formula, symmetry, system, functional, remark, result
Ru(CO)5 adsorbed on Ru(0001) already carrying 10.1 H adatoms per square nanometre, -, cell cross-section 1.59 nm^2, RPBE//rev-vdW-DF2, the same calculation in rev-vdW-DF2 missed its lab check on clean surfaces; a ligand is bound by another atom than usual; an adsorbed state may be short-lived; it may split as it lands; the search may have missed a lower arrangement of the layer, ΔΔE_ads vs. clean surface (positive = weaker binding) 0.69 eV
"(K,Nb)-substituted perovskite CaTiO3 with 1 K_Ca and 1 Nb_Ti in a 8-f.u. cell", -, "quasi-random site occupation (one cell), zero-stress geometry", DFT-LDA, not checked against measurements; the perovskite cell's tilts and polarity may come from its cation order, formation energy relative to 0.875 perovskite CaTiO3 + 0.125 perovskite KNbO3 84.6 meV per formula unit
hexagonal TaSi2 (tantalum silicide), P6222, Bi_Ta center, optB86b-vdW on r2SCAN geometries, not checked against measurements, "Bi impurity formation energy, referenced to bulk Bi and bulk Ta 6.34 eV"
"(0001) face of hexagonal-phase La2O3 after hydroxylation, with OH at an areal density of 10.0 nm⁻²", -, "surface O atom (bonded to 2 La, and to Ta of the adsorbate; 0.1 Å below the adsorbate-free surface's top heavy atom) beside the adsorbed product of the step O-H* + Ta(NtBu)(NEt2)3 → O-Ta(NtBu)(NEt2)2* + HNEt2, adsorbed at an areal density of 0.83/nm²", r2SCAN ΔSCF on r2SCAN+rVV10 geometries, "its lab check passed, but had no case like this; one of several forms of this termination; the surface is metastable, as it has a lower form; the substrate's O line converged slowly; the product may have lower forms", "O 1s core-level shift excluding final-state screening, relative to the same line of the substrate 0.52 eV"
grain boundary diffusion of Ti along the Σ3(112)[1-10] symmetric tilt boundary of fcc Cu, -, -, RPBE, the same calculation in r2SCAN missed its lab check, "energy of substitutional Ti relative to the lowest-energy Ti configuration there 0.00 eV; energy of substitutional Ti paired with an Cu-site vacancy, relative to the lowest-energy Ti state there 0.67 eV; relative energy of the Ti interstitial or interstitialcy, referenced to the most stable Ti state there 1.01 eV"
α-Al2O3, R-3c, "As on Al's site, net spin 1 μB at charge -1 and 0 μB at charge -2", HSE, "such barriers missed their lab check, and real ones can be far lower", "electron capture barrier Eb (classical, CCD, initial charge state q = -1) 0.01 eV; ΔEb for e⁻ capture (Marcus), initial charge state -1 0.00 eV"
a-In–Ga–Zn–O with cation ratio In:Ga:Zn = 5:1:3, -, "O atom (bonded to 2 In, 1 Ga and 1 Zn; 3.53 Å from the defect) at interstitial H (charge +1; as a hydroxyl; nearest metals In at 2.5 Å, Ga at 2.5 Å, Zn at 2.9 Å, In at 2.9 Å and In at 3.1 Å)", HSE06 on r2SCAN geometries, such values missed their lab check; a learned potential made the glass; includes a lasting rearrangement of the glass, ¹⁷O quadrupolar coupling constant C_Q -3.11 MHz
AlN, P63mc, "ordered alloy with O on 1 of 8 N sites, wurtzite structure, neutral Al8N7O cell of symmetry P1, in tension along [0001], other stresses relaxed", r²SCAN, "the cell distorts with no load, and only one orientation of that was followed; a metastable form, as the cell has a lower one with no load", length of the most stretched Al–N bond at 0% tensile strain 1.912 Å; length of the most stretched Al–N bond at 1% tensile strain 1.922 Å; length of the most stretched Al–N bond at 2.5% tensile strain 1.939 Å; length of the most stretched Al–N bond at 5% tensile strain 1.973 Å; length of the most stretched Al–N bond at 7.5% tensile strain 2.017 Å; length of the most stretched Al–N bond at 10% tensile strain 2.077 Å
gaseous RuO2H2, -, name: dihydridodioxoruthenium, binary-encounter-Bethe (BEB) theory on G0W0 levels//ωB97X-D3(BJ), not checked against measurements, electron-impact ionisation rate coefficient for Maxwellian electrons at kT = 2 eV 1e-16 m³/s; electron-impact ionisation rate coefficient for Maxwellian electrons at kT = 3 eV 1.1e-15 m³/s; electron-impact ionisation rate coefficient for Maxwellian electrons at kT = 5 eV 8.7e-15 m³/s; electron-impact ionisation rate coefficient for Maxwellian electrons at kT = 10 eV 5.2e-14 m³/s
"ZrSSe(S-Zr-Se)/ZrS2, halfway between AbC AcB and AbC BaC, ZrSSe on top and its atoms listed from the bottom", -, "sites labeled bottom to top, uppercase for anions and lowercase for cations, strained to the same lattice parameter", optB86b-vdW, not checked against measurements, "out-of-plane potential difference (top minus bottom, in vacuum) -8.8 mV"
alpha-quartz SiO2, P3221, "H_i–V_Si center, m = 1 μB (q = 0) and 0 μB (q = -1), metastable geometry for q = 0 and -1", HISS, "such barriers missed their lab check, and real ones can be far lower", "electron capture barrier Eb (classical, CCD, initial charge state q = 0) 2.39 eV; ΔEb for e⁻ capture (Marcus), initial charge state 0 2.00 eV; Marcus hole-capture barrier, q = -1 0.58 eV"
CH2CHCH2 adlayer on the Al-terminated NiAl(100) surface, -, cell cross-section 1.0 nm^2, r2SCAN+rVV10//rev-vdW-DF2, not checked against measurements, "average formation energy per adsorbate at a coverage of 1.0 nm⁻², relative to gas-phase CH4 and H2 1.59 eV; average formation energy per adsorbate at a coverage of 2.0 nm⁻², relative to gas-phase CH4 and H2 1.65 eV; average formation energy per adsorbate at a coverage of 3.0 nm⁻², relative to gas-phase CH4 and H2 1.72 eV; average formation energy per adsorbate at a coverage of 4.0 nm⁻², relative to gas-phase CH4 and H2 1.78 eV; average formation energy per adsorbate at a coverage of 5.0 nm⁻², relative to gas-phase CH4 and H2 2.17 eV; average formation energy per adsorbate at a coverage of 6.0 nm⁻², relative to gas-phase CH4 and H2 2.54 eV"
orthorhombic Si2CN4, Aea2, Pd_Si center, r2SCAN with HSE06 band edges, a further charge may be stable, most positive thermodynamically stable charge state 1 e
"Si0.5Ge0.5(100)-p(2×2) (clean, asymmetric-dimer model)", -, "S atom (in F3S; bonded to 3 F, and to Ge of the surface) of reacted SF6 (split into F3S (on Ge), F (on Ge) and 2 × F (on Si)), adsorbed at an areal density of 0.82/nm²", r2SCAN ΔSCF on r2SCAN+rVV10 geometries, "its lab check passed, but had no case like this; one random arrangement of the alloy; other products may be lower; less sure, as electrons probably drifted into a level that the hole pulls down", "EB(S 2p3/2) (adsorbate-free surface E_vac = 0, calibrated to one experimental line) 171.11 eV"
a-In–Ga–Zn–O with cation ratio In:Ga:Zn = 1:1:4, -, "O atom (bonded to 4 Zn; 3.41 Å from the defect) at an O vacancy with one H 2.1 Å away (charge -1; as H on metal; the missing O was bonded to 1 Ga and 2 Zn; the metals nearest to the vacant site are Ga at 1.5 Å, Zn at 1.6 Å, Zn at 1.9 Å, Ga at 3.3 Å and Zn at 3.4 Å)", r²SCAN, "not checked against measurements; a learned potential made the glass; it may ionize in a larger cell; metals trap two of the electrons, and in HSE06 such forms are almost never as stable as charge +1; without the cell's charged background, about 0.2 eV higher per unit of positive charge; with the core hole its sign may differ", "initial-state O 1s core-level shift (CLS) from the mean O binding energy in the defect-free film -0.15 eV; initial-state contribution to the O 1s binding energy shift, referenced to the same atom with no defect present -0.16 eV"
h-BN, -, "C_N–B_N center, at the measured lattice, charge 0, spin 1/2, about C1 symmetry, nucleus: B with 2 N at 1.44 to 1.48 Å and 1 B at 1.76 Å, 1.76 Å from the atom with the most spin", r2SCAN on HSE06 geometries, in a test radical the isotropic part was over 25% off the all-electron value, a_iso(¹¹B) 35.2 MHz; ¹¹B anisotropic hyperfine constant b (A∥ = a + 2b) 9.48 MHz
"initially bare rutile SnO2(110), after replacing 1.6 O per nm² by S", -, "reaction O(surface) + H2S(g) → S(surface) + H2O(g), 1.29 nm^2 surface supercell", (RPA+rSE)@PBEsol//r2SCAN+rVV10, not checked against measurements; sensitive to the slab's thickness, "coverage-averaged reaction energy, 0 → this coverage -0.39 eV"
"C substituting for O, with extra H, close to the interface of amorphous Al2O3 with bixbyite-type In2O3(001)", -, "6.2 Å deep in bixbyite-phase In2O3, relative to interface 1", HSE, one site in one model, "total spin magnetic moment (q = +4) 1 μ_B; largest atomic Hirshfeld spin population, on C, charge state +4 0.32 μ_B"
"Pb-doped Si3Ge (P-4m2, 2.08% of Si sites substituted, 7.5×10²⁰ cm⁻³)", -, "ordered alloy host, neutral dopants in a periodic supercell, site with 2 Si and 2 Ge neighbors, lattice fixed at undoped r2SCAN values, C2v site, without spin-orbit coupling", LAK on r2SCAN geometries, "the same calculation in HSE06 missed its lab check; another form is close in energy, and other methods may prefer it", calculated change in Eg with doping (host-like valence edge to host-like conduction edge) -0.058 eV
β-Si3N4, -, "Mg_Si–C_Si center, lowest-energy configuration for each charge state", DD-r2SCAN, not checked against measurements, charge-state transition level (-/0) referenced to the VBM 2.38 eV; pressure coefficient of ε(0/-1) − EV 18 meV/GPa; pressure coefficient of the depth of the (0/-1) charge transition level below the conduction band edge -4 meV/GPa
fluorine incorporated in place of oxygen in an amorphous InGaZnO4 network quenched at 3 kelvin per picosecond, -, "O site with Zn–O = 1.99 Å and In–O = 2.03, 2.05 Å before defect formation", HSE, a learned potential made the glass; not checked against measurements; one site in one model, "Fermi level, counted upwards from the conduction band minimum, at which the ion takes two electrons and parts into a neutral O vacancy and a distant ion (charge +1) 0.28 eV"
a-InGaO (In:Ga = 1:2), -, "Ga atom (with a share of the trapped electrons; neighbours O at 1.84, 1.92 and 1.93 Å; nearest metal In at 2.60 Å; 3.58 Å from the defect) at interstitial H (charge -1; as a hydroxyl; nearest metals Ga at 2.4 Å, Ga at 2.5 Å, Ga at 2.6 Å, Ga at 2.6 Å and In at 2.8 Å)", r²SCAN, "such values missed their lab check; a learned potential made the glass; metals trap two of the electrons, and in HSE06 such forms are almost never as stable as charge +1; includes a lasting rearrangement of the glass", ⁷¹Ga C_Q -21.0 MHz; ηQ 0.33
elementary step SiHI2* → SiHI* + I* on the Si-terminated (210) surface of HfSi (cell with b < c < a), -, -, harmonic transition-state theory on optB88-vdW//rev-vdW-DF2, the same calculation in rev-vdW-DF2 missed its lab check on barriers, "log10(k_rev/s⁻¹) at 300 °C, per site at unit coverages 9.7"
amorphous Ga2O3, -, "O atom (bonded to 3 Ga; 2.70 Å from the defect) at interstitial H (charge +1; as a hydroxyl; nearest metals Ga at 2.4 Å, Ga at 2.5 Å, Ga at 2.5 Å, Ga at 2.6 Å and Ga at 3.0 Å)", LAK on r2SCAN geometries, such values missed their lab check; a learned potential made the glass, ¹⁷O quadrupolar coupling constant C_Q 6.22 MHz
gas-phase reaction MoOF4 + Si(OCH3)(OSiH3)3 → Mo(OSi(OSiH3)3)(CH3O)F4, -, second reactant: a molecular model of a methoxy group; surface modeled: silica, transition-state theory with Eckart tunneling on PW6B95-D3(BJ)//ωB97X-D3(BJ) (ωB97X-V for some structures), not checked against measurements, base-10 logarithm of the limiting high-pressure rate constant k∞ in cm³ molecule⁻¹ s⁻¹ at 100 °C -23.9; base-10 logarithm of the limiting high-pressure rate constant k∞ in cm³ molecule⁻¹ s⁻¹ at 200 °C -22.4; base-10 logarithm of the limiting high-pressure rate constant k∞ in cm³ molecule⁻¹ s⁻¹ at 300 °C -21.4; base-10 logarithm of the limiting high-pressure rate constant k∞ in cm³ molecule⁻¹ s⁻¹ at 400 °C -20.6
gas-phase reaction Pt(CH3)3Cp → Pt(CH3)2Cp + CH3, -, -, a collision-limit estimate on CCSD(T)//PBE0-D3(BJ) with Lindemann falloff, not checked against measurements, log10 of the upper limit to the rate constant in s⁻¹ at 300 °C in 100 Pa of N2 -1.7
a-GaZnO (Ga:Zn = 1:5), -, "Zn atom (with a share of the trapped electrons; neighbours O at 1.99, 2.02 and 2.31 Å; nearest metal Zn at 2.42 Å; 3.27 Å from the defect) at interstitial H (charge -1; as a hydroxyl; nearest metals Zn at 2.5 Å, Zn at 2.5 Å, Zn at 3.3 Å, Zn at 3.4 Å and Zn at 3.6 Å)", r²SCAN, "such values missed their lab check; a learned potential made the glass; it may ionize in a larger cell; metals trap two of the electrons, and in HSE06 such forms are almost never as stable as charge +1", ⁶⁷Zn C_Q 21.9 MHz; ηQ 0.17
gaseous RuI3, -, name: ruthenium triiodide, binary-encounter-Bethe (BEB) theory on G0W0 levels//ωB97X-D3(BJ), not checked against measurements, maximum of the total ionization cross section σ_ion(E) for electron collisions 22.3 Å²; electron impact energy at maximum σ_ion 57 eV
tetragonal NbP (niobium phosphide), I41md, "freestanding 0.66 nm (112) film, [1-10] transport at 300 K, asymmetrically terminated film of 6 atomic planes, Nb-terminated top side decorated with ordered N adatoms at an areal density of 3.4 nm⁻²", PBEsol on rescaled r2SCAN geometries, not checked against measurements; functionals differ widely on its moments; very sensitive to the Fermi level, conductance per unit width in the ballistic limit 2.10 G₀/nm; ballistic conductance per unit cross-sectional area 0.250 ×10¹⁵ S/m²; area-normalized ballistic conductance relative to bulk 3.48; electrical conductivity normalized to the bulk value for the same constant relaxation time 1.22; fraction of the adsorbate-free film's ballistic conductance along the same lattice direction 0.452
wurtzite ZnO, P63mc, "Ag on Zn's site next to interstitial H, charge +1, spin 1/2, about Cs symmetry, nucleus: O with 4 Zn at 1.99 to 2.00 Å, 2.99 Å from the atom with the most spin", HSE, sensitive to the k-mesh, net p-electron spin within the atom's projector augmented-wave sphere 0.008 electrons
a-InGaO (In:Ga = 1:1), -, "Ga atom (bonded to 5 O; 3.03 Å from the defect) at interstitial H (charge -1; as a hydroxyl; nearest metals Ga at 2.4 Å, In at 2.7 Å, In at 2.8 Å, Ga at 3.0 Å and Ga at 3.1 Å)", r²SCAN, "such values missed their lab check; a learned potential made the glass; it may ionize in a larger cell; metals trap two of the electrons, and in HSE06 such forms are almost never as stable as charge +1", ⁷¹Ga C_Q 20.4 MHz; ηQ 0.50
diamond cubic Si, Fd-3m, "Si_i–Bi_Si center, μ_tot(q = +1) = 0 μB, μ_tot(q = 0) = 1 μB, q = +1 in a metastable atomic configuration", HISS, it has rearranged away from the named sites, ΔQ (+1/0) 1.51 amu^½ Å; maximum atomic displacement between charge states +1 and 0 0.09 Å